Calculated properties

formula; symmetry; case; theory; remark; result
one Ir atom on free-standing graphene with a divacancy whose 4 rim atoms are replaced by O; -; -; rev-vdW-DF2 on r²SCAN+rVV10 geometries; the same calculation in r2SCAN+rVV10 missed its lab check; "energy relative to the free atom (at the transition state for passing through) -1.25 eV; energy relative to an adatom on the pristine sheet (at the transition state for passing through) 0.26 eV"
H/Si(001)-(2×1), H-covered everywhere but the reaction site; -; reaction SiH2Cl2(g) → SiH2Cl* + Cl* (dissociative adsorption) at the two atoms of one dimer (bare Si and bare Si), 2.36 nm² supercell; rev-vdW-DF2//r²SCAN+rVV10; r2SCAN+rVV10 missed its lab check on barriers; "activation barrier (from the adsorbed state) 0.08 eV; transition-state energy (relative to the separated reactants) -0.32 eV; reverse barrier 1.93 eV; overall barrier (largest rise from any state to a later one) 0.08 eV"
trivalent Si (bonded to one Ge, one O and one Si) with added F near the interface of the HfO2/SiO2 gate dielectric with strained Si0.5Ge0.5(001) lattice-matched to Si; -; interface 4: lower (001) face of Si0.5Ge0.5 abutting SiO2, 0.4 Å into Si0.5Ge0.5; r2SCAN; "one site in one model; the site was built around H, so may be tight; a lower structure may be missing; not checked against measurements"; "passivation reaction energy (negative if exothermic) exchanging atoms with F2 molecules (Fermi level at mid-gap of Si0.5Ge0.5) -5.50 eV; passivation reaction energy (negative if exothermic) from HF, releasing 1/2 H2 (Fermi level at mid-gap of Si0.5Ge0.5) -2.69 eV"
amorphous indium gallium zinc oxide with an atomic ratio of In:Ga:Zn = 3:2:1; -; "Zn atom (bonded to 5 O; 3.98 Å from the defect) at interstitial H (charge -1; as H on metal; nearest metals In at 1.7 Å, In at 2.0 Å, Ga at 2.6 Å, Ga at 2.7 Å and Ga at 3.5 Å)"; LAK on r²SCAN geometries; "such values missed their lab check; a learned potential made the glass; usually not the lowest form at this charge; the sign means little, as η is near 1"; quadrupole coupling C_Q of ⁶⁷Zn 28.9 MHz
isolated slab with 6 metal-atom layers built from bulk ferroelectric Pca21 Hf0.5Zr0.5O2 in the (101) orientation; -; polar axis along c, alternating Hf and Zr planes, 3 H2O adsorbed on each surface and 1 H⁺ transferred from the positive to the negative surface per 37 Å² cell; HSE06 on r²SCAN+rVV10 geometries; "not checked against measurements; sensitive to the arrangement of H; the k-mesh can miss a band edge"; "electron affinity (from the bulk band edge, polarization's positive face) 1.97 eV; electron affinity (from the bulk band edge, polarization's negative face) 0.57 eV"
a-Si3N4 surface bearing 4.3 NH2 groups and 4.3 NH groups per nm²; -; "reaction N-H* + MoO2Cl2 → N-MoO2Cl* + HCl at a full inhibitor layer of dichlorodimethylsilane (bound by SiMe2Cl2 + H* → SiC2H6Cl* + HCl; 2.6 per nm²), in-plane cell area 1.16 nm², pressure of the gas 10 Pa"; transition-state theory on HSE06-D3(BJ)//r²SCAN+rVV10; "not checked against measurements; its edge-sharing tetrahedra may be unusually reactive; one patch of a glass that a learned potential made; the slab has a lower form; with estimated vibrations"; "log10 of the net rate per site in s⁻¹, ignoring competing reactions (250 °C) -4.6; log10 of the net rate per site in s⁻¹, ignoring competing reactions (400 °C) -4.0; log10 of the net rate per site in s⁻¹, ignoring competing reactions (550 °C) -3.5"
a-SiO2 (4.1 OH/nm²); -; "reaction O-[C5H13O2Si]* + MoF6 → O-MoF5* + [C5H13O2Si]F at a full inhibitor layer of trimethoxy(propyl)silane (bound by Si(nPr)(OMe)3 + H* → SiC5H13O2* + CH4O; 2.8 per nm²), less one molecule per cell,, in-plane cell area 1.45 nm², pressure of the gas 10 Pa"; transition-state theory on rev-vdW-DF2//r²SCAN+rVV10; "not checked against measurements; from a constrained structure, not a true saddle; one patch of a glass that a learned potential made; the slab has a lower form; with estimated vibrations"; log10 of the rate constant of the reaction from the adsorbed state in s⁻¹ (400 °C) -3.0
Hacac/Pt(111) adsorption system; -; Hacac: acetylacetone (enol); rev-vdW-DF2; -; "zero-point energy change on adsorption 0.01 eV; net Bader charge on the adsorbate -0.01 e; work function change on adsorption (one adsorbate per 1.29 nm²) -0.95 eV; highest harmonic wavenumber of the adsorbate 3041 cm-1"
wurtzite AlN; P63mc; C on N's site next to a vacancy of N, charge +3, spin 1/2, about Cs symmetry, nucleus: N with 4 Al at 1.81 to 1.92 Å, 3.05 Å from the atom with the most spin, mean of 2 alike; r²SCAN on HSE06 geometries; in a test radical the isotropic part was over 25% off the all-electron value; "isotropic ¹⁴N hyperfine coupling a 1.03 MHz; axial ¹⁴N hyperfine coupling b (A∥ = a + 2b) 0.92 MHz"
the reaction CH3C(CH)NCHCHNC(CH)CH3* → CH3C(CH)NCHCHN* + CH3CCH* on Al/Ni-terminated NiAl(110); -; -; harmonic transition-state theory on optB88-vdW//rev-vdW-DF2; the same calculation in rev-vdW-DF2 missed its lab check on barriers; "log10 of the forward rate constant in s⁻¹ (200 °C) -1.5; log10 of the forward rate constant in s⁻¹ (300 °C) 1.0; log10 of the forward rate constant in s⁻¹ (400 °C) 2.8; log10 of the backward rate constant in s⁻¹ (300 °C, per site at unit coverages) -2.1"
antipolar orthorhombic Pbca HfO2 with a calcium cation fraction of 3.12% and a compensating oxygen-vacancy concentration of 1.56% of O sites; -; film constrained in plane to the (001) net of the polar phase, biaxially strained by +1%, own lowest-energy orientation, alloy modeled by one Hf31CaO63 SQS; LDA; not checked against measurements; energy relative to the polar Pca21 film -21.5 meV per formula unit
CH3CH2C(O)CHCHCCHCH* → CH3CH2C(O)CCHCCHCH* + H* on Mo(110); -; -; optB88-vdW//rev-vdW-DF2; the same calculation in rev-vdW-DF2 missed its lab check; activation barrier from the adsorbed reactant 0.36 eV
anatase-phase TiO2 with 1 Zn substituted for Ti and 1 O atom removed in a cell of 8 formula units; -; energetically most favorable arrangement found, stress-free monoclinic cell (Cm); LDA; not checked against measurements; calculated band gap 2.27 eV
Heusler Pd2ZrAl; Fm-3m; r2SCAN structure; PBEsol; the lattice has imaginary phonons at 295 K in one or more functionals; mean Fermi velocity 4.59 ×10⁵ m/s
formation of Al(CH3CH(CH2)CH3)(Cp)* and CH3CH(CH2)CH3* from Al(CH3CH(CH2)CH3)2(Cp)* on RhAl(110) terminated by both Al and Rh atoms; -; -; optB88-vdW//rev-vdW-DF2; this method puts whole depositions too far uphill; reaction energy (each species adsorbed separately) -0.16 eV
4L-MoS2 (AbA/BcB/CaC/BcB); -; stacking listed bottom to top, anions in uppercase; rev-vdW-DF2 with spin-orbit coupling; not checked against measurements; "share of the conduction band minimum on layer 1 from the bottom 29 %; share of the conduction band minimum on layer 2 from the bottom 39 %; share of the conduction band minimum on layer 3 from the bottom 22 %; share of the conduction band minimum on layer 4 from the bottom 10 %"
splitting of surface-bound MoO(OH)Cl into surface-bound Mo(OH)Cl and one oxygen adatom on the (001) face of beta-Mo2N terminated by molybdenum and nitrogen; -; -; RPBE//rev-vdW-DF2; -; activation barrier from the adsorbed reactant 1.14 eV
amorphous In-Ga-Zn oxide (In:Ga:Zn = 10:1:1); -; "O atom (bonded to 4 In; 2.81 Å from the defect) at interstitial H (charge -1; as H on metal; nearest metals In at 1.7 Å, In at 2.2 Å, Zn at 2.3 Å, Zn at 3.4 Å and In at 3.5 Å)"; HSE06 on r²SCAN geometries; "such values missed their lab check; a learned potential made the glass; usually not the lowest form at this charge; includes a lasting rearrangement of the glass"; quadrupole coupling C_Q of ¹⁷O 2.37 MHz
clean W(110) surface; -; full inhibitor layer of pyridine (bound by pyridine → C5H4N* + ½ H2), 1.48 nm² supercell, coverage of 4.7 molecules/nm²; r²SCAN+rVV10; -; work function 2.75 eV
low-density a-InGaZnO4 (ρ = 4.75 g/cm³); -; Zn atom (bonded to 3 O at 1.85 to 1.89 Å), pristine, quenched model 1; r²SCAN with semicore states; "such values missed their lab check; a learned potential made the glass"; quadrupole coupling C_Q of ⁶⁷Zn 60.5 MHz
a stack of α-In2Se3 (fourfold side up), α-In2Se3 (fourfold side down) and α-In2Se3 (fourfold side down) (bottom to top) in AcBbA BcCaB CaAbC stacking; -; sites lettered from the bottom, anions in capitals; r²SCAN+rVV10; "not checked against measurements; rough, as the gap is nearly or fully closed"; "share of the conduction band minimum on layer 2 from the bottom 53 %; share of the conduction band minimum on layer 3 from the bottom 6 %"
SiO2 on strained Si0.75Ge0.25(001), lattice-matched in-plane to Si; -; Si dangling bond (backed by two Si and one Ge, a model of the Pb1 centre) near the interface, 1.0 Å into the Si0.75Ge0.25 from interface 1, total charge 0, reaction: Si• + H2 → Si-H + H; RPBE; "one path at one site in one model; the same calculation in HSE06 missed its lab check"; "forward barrier 1.32 eV; reverse barrier 0.19 eV; reaction energy (final less initial state) 1.13 eV"
gas-phase dissociation TaEtCl4⁻ → TaEtCl3⁻ + Cl; -; -; ωB97M-V//ωB97X-D3(BJ); "not checked against measurements; a ground state's spin is unsure"; dissociation energy at 0 K 4.62 eV
the gas-phase dissociative electron attachment e⁻ + TeH(SiH3) → Te(SiH3) + H⁻; -; -; ωB97M-V//ωB97X-D3(BJ); not checked against measurements; thermochemical threshold energy at 0 K 1.92 eV
bare TiN(100); -; ordered monolayer of the phosphonic acid C6H7O3P (R-PO(OH)2 → RPO3* + H2, R = phenyl), 3.2 molecules per nm², 2 per cell; r²SCAN+rVV10 on rev-vdW-DF2 geometries; "this kind of calculation missed its lab check; such changes were mostly too negative"; change in work function on coating 0.78 eV
amorphous indium gallium zinc oxide with an atomic ratio of In:Ga:Zn = 4:1:1; -; "O atom (neighbours In at 2.10 Å (which has 5 O), In at 2.12 Å (5 O), In at 2.12 Å (5 O), In at 2.52 Å (6 O); 2.74 Å from the defect) at an O vacancy (charge +2; the missing O was bonded to 3 In and 1 Zn; nearest metals In at 2.3 Å, In at 2.4 Å, In at 2.4 Å, Zn at 2.7 Å and Ga at 3.6 Å)"; HSE06 ΔSCF on r²SCAN geometries; "not checked against measurements; a learned potential made the glass; includes a lasting rearrangement of the glass; without the cell's charged background, about 0.2 eV higher per unit of positive charge"; core-level O 1s binding-energy shift (relative to its element's mean in the defect-free film) 0.22 eV
ring-C6 adsorbed on Si-terminated tetragonal WSi2(112); -; ring-C6: a ring of bare carbon atoms; r²SCAN+rVV10//rev-vdW-DF2; "the same calculation in rev-vdW-DF2 missed its lab check; the surface itself rearranges; a pose that displaces a surface atom is lower"; formation energy (against CH4(g) and H2(g)) 12.98 eV
ferroelectric LiNbO3; -; P_{O}; G0W0@r²SCAN + r²SCAN relaxation energies; "an unsure finite-size correction; the host's gap is unsure; not converged with the cell's size; not checked against measurements"; transition level above valence band (+5/+3) 3.15 eV
CrBr3⁻ + O dissociation channel of electron attachment to an isolated CrOBr3 molecule; -; -; r²SCAN-D4//ωB97X-D3(BJ); not checked against measurements; thermochemical threshold energy at 0 K 1.31 eV
hfac* + HCOOH* → Hhfac* + HCOO* on Ir(211); -; Hhfac: hexafluoroacetylacetone (enol), hfac: hexafluoroacetylacetonate; RPBE//rev-vdW-DF2; -; activation barrier from the separately adsorbed reactants 0.50 eV
the aqueous cleavage of the Si-Si bond of Si(OSiH3)3-SiH3 (a cluster model of silicon under its native oxide) by HF2⁻; -; 3 further explicit waters, etchant at 1 mol/L, associative path; ωB97M-V/C-PCM//B3LYP-D4; "this method missed its lab check; the change with temperature is unreliable; B3LYP-D4 and ωB97M-V disagree, so the saddle may be misplaced"; log10 of the Eyring rate per bond in s⁻¹ (80 °C, 1 mol/L of etchant) -1.0
reaction BCl(NH2)(g) → BCl(g) + NH2(g); -; -; ωB97M-V//ωB97X-D3(BJ); not checked against measurements; bond dissociation energy at 0 K 3.98 eV